OsGa in Pm-3m was studied in GGA-PBE, where its cell volume per atom equals 14.1 A^3/atom.

triclinic Mn3F8 in P-1, triclinic was studied in r²SCAN+U, where its mass density equals 3.80 g cm⁻³ and its decomposition energy ΔEd (compound minus competing phases) equals 35 meV/atom.

Within r²SCAN+rVV10, monoclinic cupric chloride in Cc, monoclinic is found to have a calculated band gap Eg of 0.70 eV.

cubic Na2GaSb in Fm-3m, cubic was studied in r²SCAN, where its cell volume per atom equals 24.6 A^3/atom.

orthorhombic LaCuZn in Pnma, orthorhombic was studied in GGA-PBE, where its modulus of rigidity (G) equals 17.3 GPa and its Young's modulus of elasticity equals 47 GPa.

Within r²SCAN, InPaF6 in R-3 is found to have a cell volume per atom of 17.2 A^3/atom.

Within r²SCAN, rhombohedral Zr2Mo3Co in R-3m, rhombohedral is found to have a heat of formation of -0.09 eV/atom.

chalcopyrite-type zinc tin antimonide was studied in HSE, where its calculated band gap Eg equals 0.58 eV. Experimentally, it has a band gap of 0.4 eV (chalcopyrite).